Simulation summary

crystal; symmetry; system; theory; remark; electronic density of states near the Fermi level (within about 0.2 eV) [states/eV per atom]
ordered InAs0.25Sb0.75; C2/m, no. 12; (010) surface, 4.2 Å film; DFT (PBEsol); doubtful; 0.409